Compound  Space group  Case  Functional  Vacuum work function [eV]
palladium monotelluride (PdTe)  R3m  (11-20) surface plane, 22.1 Å thick  GGA-PBEsol  4.8
Hf6GeAs2  P-62m  (10-10) surface plane, 12.4 Å thick  HSE  3.8
Ta8Nb3  C2/m  (110) surface, 13.3 Å film  GGA-PBEsol  4.2
PtPd2Al  I4/mcm  (101) surface plane, 6.7 Å thick  mBEEF  5.1
BaCa3Pd  -  (10-10) film, about 14 Å thick (on the ordered crystal's own axes)  GGA-PBEsol  2.5
NiCu2Zn3  P4/mmm  (110) surface, 7.6 Å film  vdW-DF3-opt1  4.7
RuPt8  I4/mmm  (110) surface plane, 11.7 Å thick  r2SCAN+SOC  5.6
ordered Zr0.5Ti0.5Pd  -  (110)-cut slab, thickness t ≈ 13 Å (ordered-cell indices), Ni substitution at the outermost Pd sites  HSE  3.6
Y4CSn2  I4/mmm  (100) surface plane, 11.8 Å thick  GGA-PBEsol  3.3
Hf3PtAl3Ge2  P-62m  (10-10) surface plane, 5.9 Å thick  SG4  3.5
LaScIn  P4/nmm  (001) surface plane, 7.8 Å thick  HSE  2.5
Ti5NbCo6  Immm  (001) surface, 11.7 Å film  HSE  4.3
Co3Ga2Ge2  Immm  (100) surface plane, 3.9 Å thick  GGA-PBEsol  4.8
Ti5AuIn4  P4/mmm  (101) surface, 11.7 Å film  HSE  3.6
FeIr2Ni8  C2/m  (100) surface, 12.3 Å film  GGA-PBEsol  4.9
Heusler TaNi2Al  -  (110) surface plane, 6.3 Å thick  HSE  4.4